Relaxed structures from a DFT study of interstitial Ge near the interface of HfO2/SiO2 on Si0.75Ge0.25(001) strained to Si

They can include metastable forms and reference structures, such as a clean host or a free molecule. Learned potentials proposed many of the starting structures, and made any amorphous part.

A periodic cell (Ge45H8Hf66O260Si200, charge +1, net moment 1 μB), relaxed in HSE06:
579
Lattice="10.8885 10.8885 0 -10.8885 10.8885 0 1.0626 -0.3853 38.1647" pbc="T T T"
O 2.835 13.695 0.113
Si 1.542 2.011 0.179
O -2.568 8.217 0.165
Si -1.37 9.308 0.248
Si -6.811 9.516 0.249
Si 4.037 14.794 0.23
O -2.624 19.06 0.157
Si -1.452 20.187 0.191
Si 4.038 9.4 0.31
Si 2.006 18.048 0.294
Si -3.677 7.059 0.41
Si 1.592 12.677 0.357
Si -3.714 17.881 0.42
Si -1.79 3.638 0.496
Si 2.034 7.065 0.503
Si 7.479 12.733 0.506
Si -3.372 12.775 0.535
Si -1.731 14.532 0.52
Ge -6.058 15.677 0.907
Ge -8.01 11.205 1.425
Si 0.25 19.129 1.496
Si 0.226 8.156 1.592
Ge -5.309 8.281 1.615
Ge 2.821 10.985 1.567
Si 8.5 10.983 1.643
Si 5.663 13.715 1.629
Si 3.071 16.472 1.627
Ge 5.569 8.223 1.675
Si -2.351 11.009 1.661
Ge 0.031 2.825 1.756
Ge -2.608 5.456 1.758
Ge 0.078 13.715 1.792
Ge -2.556 16.345 1.78
Si -5.074 13.733 1.853
Si 3.004 5.669 2.1
Si -9.342 9.706 2.883
Si -1.104 6.813 3.024
Si 1.532 9.581 3.024
Ge -3.867 9.685 2.976
Ge 7.007 9.678 2.997
Si 4.292 12.31 2.955
Si -6.6 12.366 2.99
Ge 1.568 15.184 3.006
Si -1.047 17.771 2.974
Si -3.995 4.154 3.15
Ge 1.46 4.213 3.144
Si -6.553 6.892 3.094
Si -1.133 1.348 3.174
Si -1.106 12.259 3.209
Si 4.342 7.04 3.349
Si -3.847 15.077 3.302
Si -7.973 8.332 4.316
Si -2.546 2.788 4.433
Ge 2.933 2.797 4.441
Ge -2.497 8.229 4.375
Si -5.26 11.01 4.392
Si 5.608 11.003 4.409
Ge 2.934 13.69 4.364
Ge -2.478 19.115 4.365
Si -5.251 5.555 4.517
Si 0.151 5.571 4.54
Si 2.899 8.385 4.544
Si -10.613 10.928 4.464
Si 0.258 10.911 4.503
Si -2.457 13.675 4.54
Si 0.219 16.481 4.452
Si 5.676 5.57 4.599
Si 1.585 17.858 5.729
Si 1.58 1.422 5.85
Si -1.196 4.152 5.844
Si 4.269 4.189 5.834
Si -3.86 6.895 5.843
Si 1.557 6.931 5.813
Si -6.602 9.628 5.77
Si -1.148 9.584 5.797
Si 9.758 9.597 5.77
Si -3.899 12.332 5.784
Si 1.597 12.332 5.829
Si 6.98 12.333 5.766
Si -1.094 15.078 5.85
Si 4.257 15.068 5.787
Si 7.068 6.923 5.886
Si 4.297 9.697 5.884
Ge 8.367 10.963 7.141
Ge 2.907 16.461 7.15
Si 0.201 2.797 7.196
Si -2.509 5.543 7.216
Ge 2.905 5.556 7.204
Ge 0.168 8.223 7.217
Si -5.238 8.268 7.177
Si 5.668 8.283 7.217
Si -7.921 10.989 7.194
Ge -2.53 10.956 7.162
Si 2.961 11.053 7.247
Ge -5.267 13.676 7.178
Si 0.242 13.696 7.208
Ge 5.611 13.687 7.159
Si -2.46 16.437 7.218
Ge 0.191 19.114 7.176
Si -1.155 1.431 8.549
Si -1.145 12.328 8.542
Ge -3.909 4.189 8.579
Si 1.538 4.171 8.574
Si -6.571 6.888 8.552
Si -1.178 6.865 8.63
Si 4.324 6.893 8.572
Ge -9.318 9.631 8.568
Si -3.883 9.6 8.577
Ge 1.565 9.646 8.579
Si 7.026 9.621 8.589
Si -6.595 12.324 8.606
Si 4.302 12.366 8.636
Ge -3.882 15.08 8.571
Si 1.568 15.083 8.57
Si -1.145 17.769 8.623
Si 0.144 0.066 9.932
Si 2.945 2.857 9.917
Si 0.141 10.965 9.941
Si 2.958 13.781 9.94
Ge -2.535 2.761 9.971
Si -5.273 5.543 9.973
Si 0.201 5.512 9.972
Si 5.631 5.537 9.969
Ge -7.924 8.232 9.974
Ge 2.963 8.243 9.981
Si -2.538 8.252 9.966
Si 8.37 8.259 9.963
Si -5.198 10.978 9.951
Si 5.697 10.993 9.959
Ge -2.525 13.649 9.972
Si 0.217 16.407 9.97
Si 1.551 1.459 11.142
Si 1.556 12.361 11.141
Si -1.189 4.175 11.3
Si -3.91 6.898 11.302
Si 1.558 6.869 11.344
Si 6.989 6.901 11.293
Si -6.511 9.617 11.3
Si 4.381 9.625 11.301
Si -1.178 15.067 11.295
Si 4.305 4.175 11.37
Si -1.201 9.61 11.371
Si 9.697 9.61 11.375
Si -3.888 12.29 11.412
Si 7.001 12.297 11.426
Si 4.308 15.081 11.398
Si 1.565 17.757 11.352
Ge -7.932 11.052 12.511
Ge 2.958 11.059 12.511
Ge 0.165 2.715 12.556
Ge 0.171 13.609 12.56
Ge -2.564 5.537 12.701
Si 2.971 5.591 12.716
Si 0.198 8.238 12.694
Ge -2.556 16.427 12.693
Si 2.971 16.489 12.738
Si 0.204 19.127 12.697
Ge 5.688 8.25 12.764
Ge -5.205 8.252 12.771
Si -2.559 10.922 12.82
Si 8.333 10.922 12.821
Si -5.234 13.677 12.771
Si 5.658 13.684 12.786
Ge 1.557 4.13 13.894
Si -9.241 9.648 13.875
Si 1.645 9.65 13.869
Ge 1.56 15.02 13.906
Si -1.119 1.371 14.074
Si -1.156 6.905 14.087
Si -6.606 12.274 14.079
Si -1.118 12.26 14.07
Si 4.283 12.274 14.084
Si -3.904 15.049 14.15
Si -1.152 17.792 14.085
Si -3.905 4.164 14.168
Si -6.651 6.973 14.205
Si 4.237 6.964 14.191
Ge -3.858 9.58 14.371
Ge 7.032 9.577 14.367
Si 2.628 2.547 15.234
Si 0.014 5.262 15.238
Si 2.63 13.433 15.242
Si 0.012 16.152 15.242
Si 0.545 0.221 15.299
Si -2.186 3.019 15.324
Si 3.253 8.818 15.344
Si 0.545 11.108 15.3
Si -2.188 13.909 15.314
Si -7.635 8.822 15.353
Si -5.842 10.479 15.406
Si 5.047 10.472 15.402
Si -5.049 5.807 15.464
Si 5.841 5.798 15.452
Si -2.644 7.879 15.645
Si 8.243 7.874 15.639
O 1.557 1.423 15.741
O 1.555 12.31 15.742
O -1.083 4.15 15.798
O -1.091 15.042 15.793
O -3.833 6.801 15.906
O 7.053 6.796 15.893
H 0.777 5.87 16.347
H 0.771 16.761 16.353
O 3.052 3.343 16.579
O -2.746 13.132 16.637
O 8.148 13.129 16.648
O 3.059 14.218 16.591
O 0.299 10.275 16.695
O 0.294 21.163 16.692
O 2.466 8.674 16.805
H -5.604 10.911 16.813
H 5.282 10.897 16.811
O 2.459 19.559 16.81
O 5.137 5.404 16.866
O 5.125 16.309 16.875
O -1.993 8.112 17.137
O -1.998 18.991 17.132
Si 1.272 9.388 17.664
Si 1.263 20.274 17.663
Si 2.574 3.415 18.119
Si 2.575 14.298 18.129
O -4.451 14.41 18.091
O 6.442 14.429 18.077
O 1.052 4.008 18.228
O -0.858 5.94 18.167
Si -3.044 13.612 18.152
Si 7.842 13.62 18.157
O 1.051 14.888 18.228
O -0.856 16.823 18.167
Si 5.304 4.655 18.277
Si 5.299 15.551 18.28
Si -1.1 7.528 18.366
O 0.331 8.279 18.369
Si -1.106 18.409 18.364
O 0.321 19.168 18.37
O -1.686 3.5 18.634
O -1.686 14.384 18.63
O -8.228 12.825 18.735
O 3.807 4.253 18.787
Si -0.404 4.512 18.801
O -8.927 10.289 18.805
O 1.97 10.288 18.811
O 2.661 12.824 18.757
O 3.807 15.14 18.793
Si -0.404 15.394 18.802
O -3.396 12.363 19.088
O 7.469 12.384 19.105
O 5.945 5.579 19.443
O -4.951 5.583 19.451
Si -8.839 11.663 19.654
Si 2.055 11.657 19.672
O -1.872 7.763 19.799
O -1.885 18.64 19.792
O 0.543 1.27 20.022
O 0.547 12.142 20.044
O -4.227 10.06 20.114
O 6.654 10.068 20.121
O -0.189 4.73 20.374
Si -3.36 11.42 20.386
Si 7.521 11.428 20.393
O -0.188 15.611 20.375
O -1.772 11.123 20.614
O 9.113 11.132 20.595
Si -4.522 5.176 20.96
O -7.974 11.466 20.995
O 2.919 11.461 21.015
Si -4.519 16.069 20.956
Si -0.509 1.019 21.193
O -3.085 4.518 21.238
Si -0.508 11.902 21.215
O -3.082 15.411 21.244
Si -1.71 7.98 21.397
Hf -4.904 8.775 21.429
Hf 5.983 8.786 21.443
Si -1.711 18.864 21.389
O -5.63 15.041 21.574
O 5.26 15.037 21.583
O -4.529 6.643 21.671
O 6.361 6.648 21.663
O 3.229 5.75 21.824
O -0.554 8.932 21.809
O -3.84 12.093 21.765
O 7.054 12.085 21.783
O 3.229 16.633 21.822
O -0.552 19.824 21.777
O -0.871 2.398 22.044
Hf -1.197 4.452 21.977
O 4.145 8.214 22.046
Hf -1.192 15.334 21.982
O -6.743 8.207 22.052
O -0.864 13.285 22.056
O -1.599 6.559 22.227
O -3.064 8.547 22.201
O 7.83 8.547 22.2
O -1.588 17.449 22.228
O 2.827 3.14 22.308
Si 3.868 4.356 22.334
O 1.548 7.699 22.313
O 2.839 14.021 22.324
Si 3.871 15.245 22.345
O 1.543 18.577 22.3
O 0.162 0.269 22.465
Si 3.005 7.177 22.53
O 0.154 11.154 22.493
Si 3 18.059 22.529
O -5.48 10.229 22.714
O 5.399 10.243 22.728
Hf -7.784 11.905 22.904
Hf 3.127 11.908 22.922
O 0.372 4.802 23.294
Hf 0.696 9.224 23.301
O 0.379 15.675 23.305
Hf 0.686 20.108 23.28
O -8.307 9.942 23.416
O 2.594 9.949 23.444
Hf -3.334 6.614 23.489
Hf -3.33 17.504 23.48
Hf -4.322 11.71 23.65
Hf 6.566 11.718 23.672
O -6.024 12.791 23.689
O 4.874 12.801 23.737
O 1.567 1.808 23.864
O 1.583 12.69 23.881
O 3.829 4.573 23.992
O -4.435 4.982 23.979
O 3.827 15.474 24
O -4.435 15.877 23.973
Hf -0.471 1.528 24.079
O -2.05 4.847 24.102
Hf -0.456 12.41 24.109
O -2.487 12.836 24.148
O 8.387 12.856 24.147
O -2.048 15.73 24.092
O 3.337 7.187 24.203
O -5.026 7.577 24.222
O 5.865 7.584 24.209
O 3.328 18.079 24.202
Hf 1.825 3.817 24.308
Hf -6.461 9.169 24.265
Hf 4.437 9.173 24.285
Hf 1.836 14.7 24.327
O 0.568 7.812 24.83
O 0.564 18.696 24.813
Hf -0.474 6.014 24.88
O -2.165 7.418 24.935
O -0.234 10.592 24.901
O 10.619 10.591 24.858
Hf -0.474 16.901 24.876
O -2.17 18.304 24.934
O -4.672 10.123 25.025
O 6.217 10.131 25.04
Hf 5.022 5.892 25.137
Hf -3.406 14.465 25.148
O -7.194 11.184 25.204
Hf 7.487 14.476 25.168
Hf 5.028 16.776 25.151
O 3.71 11.187 25.25
O 0.089 3.053 25.386
O 0.112 13.931 25.415
O 1.364 5.46 25.605
O -4.343 12.542 25.641
O 1.364 16.351 25.612
O 6.565 12.537 25.684
Hf -6.379 13.052 25.799
Hf 4.527 13.045 25.872
O 2.691 2.984 26.023
O 2.706 13.875 26.049
O -5.317 14.866 26.073
O 5.572 14.866 26.088
Hf 2.146 7.287 26.173
O 3.702 8.74 26.187
O -7.191 8.753 26.177
Hf 2.147 18.178 26.164
O -4.185 6.222 26.479
O 6.681 6.249 26.473
O 3.743 5.992 26.668
O -2.266 9.732 26.664
O 8.606 9.731 26.663
O 3.748 16.887 26.676
O -1.107 5.97 26.761
O -1.117 16.85 26.752
Hf -2.582 7.537 26.932
Hf 8.289 7.551 26.927
Hf 10.52 10.413 26.912
Hf -4.058 10.578 26.876
Hf 6.832 10.622 26.896
O 1.44 0.75 26.978
O 1.284 9.089 27.05
Hf -0.35 10.393 26.952
O 1.469 11.631 27.042
O -2.908 14.614 27.037
O 1.263 19.98 27.02
O -2.915 3.718 27.068
Hf -7.89 10.442 27.059
Hf 3.028 10.433 27.086
O -0.944 12.309 27.188
O 9.905 12.326 27.165
Hf 0.908 2.69 27.276
Hf 0.938 13.569 27.303
O -6.222 11.773 27.456
O 4.693 11.756 27.52
O -4.349 8.756 27.698
O 6.499 8.804 27.715
Hf -4.39 15.785 28.026
Hf 6.501 15.767 28.05
O 1.926 6.861 28.23
O -0.913 7.893 28.196
O 1.936 17.762 28.227
O -0.937 18.768 28.179
O -0.52 3.893 28.342
O -3.63 11.993 28.267
O 7.256 11.994 28.34
O -0.508 14.755 28.347
O 2.213 3.754 28.45
Hf -2.024 13.349 28.501
Hf 8.866 13.36 28.528
O 2.229 14.64 28.486
Hf 3.369 5.431 28.647
O 4.897 14.528 28.621
O -6.01 14.568 28.597
O -2.874 6.145 28.706
Hf 3.367 16.328 28.66
O -2.884 17.029 28.693
Hf -0.939 5.827 28.912
Hf -0.952 16.698 28.886
O -5.668 6.357 29.011
O 5.201 6.373 29.002
O -8.163 9.697 29.038
O -0.264 10.288 29.045
O 10.579 10.288 28.981
O 2.776 9.668 29.056
Hf 0.792 19.355 29.12
Hf 0.828 8.471 29.152
Hf -5.322 12.738 29.214
Hf 5.589 12.736 29.355
O 0.842 1.829 29.457
Hf -5.042 8.272 29.546
Hf 5.767 8.306 29.536
O -3.604 14.322 29.506
O 0.915 12.709 29.558
O 7.288 14.323 29.565
O -5.471 10.405 29.694
O 5.4 10.443 29.823
O -7.184 12.349 29.977
O 3.727 12.35 30.067
Hf 2.291 2.896 30.296
O 0.178 6.896 30.299
O 0.16 17.75 30.255
O -1.651 12.692 30.396
O 9.227 12.725 30.428
Hf 2.359 13.814 30.362
O 2.854 5.062 30.534
O 7.374 8.183 30.53
O -3.427 8.221 30.551
Hf -7.22 10.323 30.632
O 2.907 15.935 30.55
Hf 3.609 10.327 30.701
Hf 10.819 11.315 30.703
Hf -0.004 11.33 30.761
O -1.34 4.619 30.893
O -1.367 15.456 30.909
O -6.404 8.448 31.043
O 0.765 20.179 31.02
O 4.423 8.433 31.071
O 0.899 9.304 31.074
O -5.017 13.184 31.229
O 5.835 13.367 31.401
Hf -2.983 14.052 31.495
Hf 7.912 14.081 31.558
O 1.837 0.779 31.657
O 1.054 3.609 31.815
O 1.965 11.644 31.788
O 1.049 14.512 31.82
O 3.489 3.262 32.102
Si -0.303 4.439 32.103
Si 7.694 8.345 32.099
Si -3.125 8.4 32.125
Si -0.326 15.313 32.122
O -3.832 15.727 32.201
O -3.783 4.886 32.27
Hf 0.317 7.79 32.323
O 3.486 14.213 32.252
Hf 0.24 18.683 32.282
O 2.447 7.115 32.449
O -1.661 7.865 32.438
O 9.825 10.934 32.42
Si -6.118 13.251 32.405
O 2.395 18.011 32.373
O -1.75 18.645 32.369
O -3.397 9.933 32.529
O 7.428 9.874 32.521
O -0.991 10.987 32.502
Hf 2.55 5.091 32.596
Hf 2.475 16.001 32.625
O -7.833 9.687 32.744
Si 4.823 13.44 32.681
O 0.387 5.727 32.783
O -6.74 11.78 32.755
O 7.768 12.536 32.788
O -3.076 12.575 32.786
O 0.335 16.63 32.768
O 6.473 7.505 32.888
O -4.332 7.563 32.905
O 3.245 9.762 32.916
Si -8.288 11.2 33.02
O 4.266 11.95 33.047
O 4.735 5.833 33.084
Hf -6.844 7.877 33.073
Hf 4.116 7.878 33.092
Si -2.472 11.134 33.127
Si 8.369 11.081 33.09
O 4.787 16.813 33.15
O -1.153 3.536 33.193
Si 6.384 5.848 33.223
Si 2.764 11.29 33.18
Si -4.453 5.928 33.269
O -1.111 14.422 33.253
O -5.422 13.886 33.697
O 5.429 14.156 34.014
O 0.282 19.563 34.065
O 0.532 8.504 34.18
O 1.775 0.589 34.345
O 1.939 11.626 34.492
O 2.494 5.096 34.622
O 2.442 16.099 34.588
O -3.671 16.664 34.625
O -3.594 5.866 34.663
O 8.23 10.911 34.719
Si -0.933 3.353 34.842
O -2.685 10.996 34.757
Si -0.895 14.307 34.902
O 3.401 18.523 34.944
O 3.615 7.469 35.029
O 0.587 2.766 35.135
O 3.436 2.224 35.2
Si -5.882 13.568 35.198
O 0.622 13.738 35.248
Si 1.873 1.775 35.447
O -1.21 4.821 35.434
O 8.755 13.347 35.395
O -1.231 15.789 35.438
O -1.638 18.337 35.388
O -1.398 7.348 35.493
O -2.096 13.407 35.465
O 3.478 13.404 35.502
Si 5.101 13.656 35.543
Si -0.146 19.013 35.508
Si -2.304 6.015 35.642
Si 2.635 6.336 35.618
Si 0.092 8.007 35.635
Si 1.956 12.812 35.606
Si -2.391 16.926 35.606
Si 2.443 17.365 35.589
Si 7.775 12.089 35.722
O 6.166 12.417 35.69
O -4.722 12.573 35.745
Si -3.115 12.182 35.763
O 0.933 17.874 35.889
O 4.976 4.089 35.972
O 1.214 6.907 36.145
O 0.084 9.141 36.828
O 5.439 14.662 36.784
O -0.118 20.092 36.757
O 1.819 1.187 36.953
O -2.952 5.996 37.129
O 1.864 12.139 37.076
O 2.883 16.842 37.067
O -3.017 16.888 37.106
O 3.203 5.642 37.172
H 5.715 9.541 37.23
H -5.091 9.616 37.173
O 8.105 11.671 37.238
H -0.201 3.655 37.341
O -2.845 11.746 37.286
Si 4.3 4.275 37.421
H -0.181 14.596 37.369
O 3.415 2.986 37.85
O 3.988 7.875 38.031
O -6.895 8.043 38.008
